CoCuSn4 in P4/mmm | DFT (r2SCAN) | basal-plane ρe-ph at 300 K: 16.44 μΩ·cm | phonon resistivity ρph parallel to c at T = 300 K: 13.40 μΩ·cm | dimensionless electron–phonon coupling λel-ph: 0.282 | mean free path le of conduction electrons at 300 K: 11.14 nm
Al3NiTa2 in P63/mmc, at p = 20 GPa | DFT-PBEsol | basal-plane ρe-ph at 300 K: 23.33 μΩ·cm | phonon resistivity ρph parallel to c at T = 300 K: 5.965 μΩ·cm | dimensionless electron–phonon coupling λel-ph: 0.110 | mean free path le of conduction electrons at 300 K: 19.94 nm